DFT results

α-Al2O3 (space group R-3c), Ge on Al's site next to a vacancy of Al, charge -2 | DFT (r2SCAN) (remark: such values missed their lab check, which had only other elements) | initial-state Al 2p core-level shift ΔE$_{B}$ with respect to the perfect crystal for the atom at 1.1 Å from the defect centre -0.74 eV | initial-state Al 2p core-level shift ΔE$_{B}$ with respect to the perfect crystal for the atom at 5.5 Å from the defect centre -1.35 eV | initial-state Al 2p core-level shift ΔE$_{B}$ with respect to the perfect crystal for the atom at 5.9 Å from the defect centre -0.93 eV